r²SCAN predicts that Zn4Ga intermetallic [C2/m] has an elastic modulus c46 of -14.3 GPa.